Within GGA-PBEsol, a 5-atom Mn cluster on α-cristobalite SiO2(101) with 2.4 OSiMe3 and 2.4 OH per nm² (lowest form found, unreacted with the surface) (remark: the same calculation in r2SCAN+rVV10 missed its lab check; an atom lies within the surface; may include a change of the surface itself; includes the cost of raising sunken adatoms to the surface; rests on an intact structure that is metastable against reacting with the surface) is found to have a binding energy per atom relative to isolated adatoms (positive = bound) of 1.43 eV and an energy required to detach a single atom from the cluster onto the bare surface as an isolated adatom of 2.57 eV.

Within r²SCAN, an extra Sn atom in amorphous Ni60Nb40 (relaxed from the largest voids, mean over sites) (remark: not checked against measurements; a learned potential made the glass) is found to have a solution energy with bulk tin as the reference state of 0.44 eV.

Within harmonic transition-state theory on RPBE//rev-vdW-DF2, SiH<sub>3</sub>SiH<sub>2</sub>SiH<sub>2</sub>(ads) → SiH<sub>2</sub>SiH<sub>2</sub>(ads) + SiH<sub>3</sub>(ads) on HfSi(210) (Si termination, cell axes b < c < a) (remark: an adsorbate has partly split; no saddle was found on the path) is found to have a log10(k<sub>f</sub>/s⁻¹) at 200 °C of 8.6, a log10(k<sub>f</sub>/s⁻¹) at 300 °C of 9.5 and a log10(k<sub>f</sub>/s⁻¹) at 400 °C of 10.1.

Within ωB97X-D3(BJ), gaseous IrH(SiHCl2)(hfac)(CO)2 (hfac: hexafluoroacetylacetonate) is found to have an electric dipole moment of 2.07 D.